With DFT-r2SCAN, we obtain for Pu2Ir2Zn (space group Immm) a ΔEf of -0.64 eV/atom.

Calculations on Sc3GaO6 (space group R-3) (temperature: 300, mass of: Ga, mass: 45.0) with Boltzmann equation in the hybrid HSE06, with Ga's mass set to 45 yield a wave-like tunneling fraction of κL at 300 K from the HSE06 Boltzmann transport equation with one element's atomic mass altered of 6.53 %, a four-phonon scattering fraction for heat-carrying phonons at 300 K (BTE, HSE06, one element's mass changed) of 2.5 %, a median mean free path for heat conduction at 300 K from the phonon Boltzmann equation with HSE06 and a modified mass for one element of 53.3 nm, a HSE06 phonon BTE thermal conductivity in the a direction at 300 K with a modified mass for one atomic species of 14.19 W m-1 K-1, a κL along b at 300 K (BTE, HSE06, one element's mass modified) of 14.19 W m-1 K-1 and a lattice thermal conductivity along the c axis at 300 K (BTE, HSE06) with the atomic mass of one element altered of 12.91 W m-1 K-1.

With DFT-r2SCAN, we obtain for Ta4Co2N(110) (space group Fd-3m) a surface energy of 3.03 J/m^2.

Calculations on zinc-blende Ge0.5Si0.5 (temperature: 600, bands: hse06, doping: 19) with Boltzmann transport at a constant relaxation time (r²SCAN's bands fitted to HSE06's, with spin-orbit coupling) yield an n-type Seebeck coefficient S (10¹⁹ cm⁻³, 600 K, CRTA) of -400 μV/K, a transport effective mass at an electron density of 10¹⁹ cm⁻³ and 600 K of 0.31 m₀, a Fermi surface complexity factor at an electron concentration of 10¹⁹ cm⁻³ and 600 K of 7.0, a maximum n-type power factor at 600 K (τ = 10 fs) of 44.0 μW/(cm K²), a maximum n-type power factor along the best axis at 600 K (τ = 10 fs) of 44.0 μW/(cm K²) and a thermoelectric power factor (PF) anisotropy ratio, best/worst axis, with electron doping optimized for the best axis (T = 600 K) of 1.0.

Calculations on CuCo2(PO4)2 (space group P-1) with DFT-HSE06 (remark: without scattering by spins) yield a BTE-calculated a-axis lattice thermal conductivity κL at T = 300 K at the HSE06 level of 10.40 W m-1 K-1, a lattice thermal conductivity κb at 300 K from HSE06 BTE calculations of 9.47 W m-1 K-1, a lattice thermal cond. κ_latt ∥ c (T = 300 K, HSE06, Boltzmann eq.) of 7.32 W m-1 K-1, an isotopically pure mean κL at 300 K (HSE06, BTE) of 8.95 W m-1 K-1 and a lattice contribution to the thermal conductivity at 300 K, maximum over all directions (Boltzmann transport, HSE06) of 10.71 W m-1 K-1.

With Eliashberg theory (on r²SCAN's linear response, with PBEsol's spin-orbit correction), we obtain for Ta2Te (space group P4/nmm) an intrinsic coherence length ξ0 of 24.4 nm, a λ × mean-squared phonon energy from r2SCAN (SOC correction included, if any) of 165 meV² and a r2SCAN logarithmically averaged phonon energy ħω_log, with the spin-orbit coupling correction if any of 11.5 meV.

Calculations on lithium scandium oxide (space group I4_1/amd) with Boltzmann equation in r²SCAN yield a fraction of the phonon thermal conductivity carried by interband tunneling at 300 K (r2SCAN BTE) of 12.00 %, a ratio of maximum to minimum directional lattice thermal conductivity at 300 K from the Boltzmann transport equation with the r2SCAN functional of 1.11, a lattice thermal conductivity along the least conductive direction at 300 K (BTE, r2SCAN) of 5.25 W m-1 K-1, a r2SCAN BTE mode-averaged phonon linewidth normalized by frequency at 300 K of 6.40 %, an isotropic average of the lattice thermal conductivity tensor at 300 K (Boltzmann transport, r2SCAN meta-GGA) of 5.62 W m-1 K-1 and a mean phonon thermal conductivity κph at 300 K and 20 nm grain size calculated with the r2SCAN functional of 2.9 W m-1 K-1.

With G0W0@r²SCAN (with r²SCAN's spin-orbit coupling added), we obtain for Ba2ThZrO6 (space group C2/m) a calculated lowest direct energy gap at the G0W0 level including spin–orbit interaction of 5.95 eV and a calculated G0W0+SOC direct–fundamental gap difference of 0.23 eV.

With DFT-r2SCAN, we obtain for Ca2Rh3P (space group R-3m) a bulk modulus B0 of 134 GPa.

With r²SCAN+rVV10, we obtain for ordered ZnSe0.75S0.25 (space group I-42m) a density of 5.09 g/cm^3, a decomposition energy (negative if stable) of 5 meV atom⁻¹ and an E_coh per atom of 3.10 eV/atom.

Calculations on manganese(II) chromite (space group Fd-3m) with r²SCAN+U (remark: without scattering by spins) yield a r2SCAN+U phonon thermal conductivity in the a direction at 300 K from Boltzmann transport theory of 35.90 W m-1 K-1, a κ_lat,b (300 K, BTE, r²SCAN+U) of 35.90 W m-1 K-1, a κph ∥ c (300 K, BTE, r2SCAN with Hubbard U) of 35.90 W m-1 K-1, a largest principal value of the r2SCAN+U BTE lattice thermal conductivity tensor at 300 K of 35.90 W m-1 K-1 and an average κL at 300 K without isotope scattering (r2SCAN+U, phonon BTE) of 36.18 W m-1 K-1.

With Meep, on r²SCAN+rVV10 with the gap of HSE06, we obtain for K2Li2Te5 (space group Cmcm) a WGP extinction ratio at 248 nm of 22.7 dB and a wire-grid polarizer transmittance at 248 nm of 51 %.

Calculations on BaZnF4 (space group Cmc21) with DFT-HSE06 yield a calculated band gap of 7.10 eV.

With DFT-r2SCAN, we obtain for beta-CuSCN (space group R3m) an electron-phonon coupling strength calculated with r2SCAN at a hole concentration of 0.1 per atom of 0.18, an ω_log (r2SCAN, 0.1 holes/atom) of 13.9 meV, an anisotropic Tc at a doping of 0.1 holes per atom (r2SCAN) of 0.0 K and a superconducting Tc at 0.1 holes/atom (r2SCAN) of 0.0 K.

Calculations on trizirconium tetranitride(101) (space group Pnma) with DFT-r2SCAN yield a surface energy of 1.71 J/m^2.

Calculations on Zn3BeTe4 (space group I-42m) (temperature: 300) with r²SCAN+rVV10 yield a lattice thermal conductivity κL in the c direction at 300 K from the phonon BTE with the r2SCAN functional of 15.17 W m-1 K-1.

Calculations on BaSr2MgSi2O8 (space group P-3m1) with r²SCAN+rVV10 yield a shear modulus of 73 GPa and a Young's modulus E of 181 GPa.

Calculations on B2 ScIr (space group Pm-3m) with DFT-r2SCAN yield a plasma energy ħω_p (r2SCAN) of 3.55 eV, a 300 K resistivity of 8-nm-wide square nanowires calculated with the r²SCAN functional of 26.9 μΩ-cm, a resistivity due to phonon scattering at 77 K, calculated with Ziman's formula of 0.49 μΩ-cm, an electron transport lifetime τtr at 300 K (Drude model, r2SCAN) of 126.5 fs, a temperature coefficient of the phonon-limited resistivity at 300 K in r2SCAN of 0.370 % per K and a resistivity anisotropy ρ_max/ρ_min (r2SCAN) of 1.00.

With DFT-HSE06, we obtain for SnPN3 (space group P21) a magnetization M of 0.00 Bohr magnetons per atom.

In the lab, Pd3Pb2S2 (laflammeite, monoclinic) shows a density of 9.41 g/cm³ (natural mineral, calculated from X-ray cell). With r²SCAN+rVV10, we obtain for shandite-type Pd3Pb2S2 a density of 9.27 g/cm^3, a decomposition energy (negative if stable) of 8 meV atom⁻¹, an E_coh per atom of 4.13 eV/atom and a Fermi-level density of states of 0.29 per eV per atom.

Calculations on Fe2Ge (space group P-62m) with DFT-r2SCAN yield a density of 8.17 g/cm^3, a decomposition energy (negative if stable) of 107 meV atom⁻¹, an E_coh per atom of 4.36 eV/atom and a Fermi-level density of states of 0.40 per eV per atom.

Calculations on Y3PtO (space group Cmcm) with the Boltzmann equation for a metal (on r²SCAN's electron-phonon coupling, with PBEsol's spin-orbit correction) yield an electron mean free path λ at 300 K (r2SCAN, with any SOC correction) of 2.5 nm, a phonon-limited electrical resistivity at 300 K of 118.65 μΩ-cm, a ρ(300 K) for 8 nm × 8 nm wire (r2SCAN, SOC-corrected where applicable) of 81.1 μΩ-cm, an electron transport relaxation time τtr at 300 K (Drude model, r2SCAN, incl. any SOC correction) of 7.6 fs, a r2SCAN electrical resistivity anisotropy ratio (max/min, including any SOC correction) of 4.93 and a ρph(300 K) along the best-conducting direction (r2SCAN, SOC-corrected where applicable) of 70.66 μΩ-cm.

Calculations on Ti2Mo2C3 (space group C2/m) with phonons alone in r²SCAN, at 300 K yield an electron mean free path λ at 300 K (r2SCAN, with any SOC correction) of 7.5 nm and a phonon-limited electrical resistivity at 300 K of 21.45 μΩ-cm.

Calculations on Bi2Te3 (space group R-3m) with Meep, on r²SCAN with the gap of HSE06 yield a WGP extinction ratio at 193 nm of 9.7 dB and a wire-grid polarizer transmittance at 193 nm of 25 %.